Simulation summary

H-doped Ir Σ5 (310)[001] symmetric tilt grain boundary (fcc), one solute atom per 0.94 nm² / RPBE (remark: the same calculation in r2SCAN missed its lab check) / energy change on moving the solute from an interstitial site in bulk Ir to the most stable segregation site -0.73 eV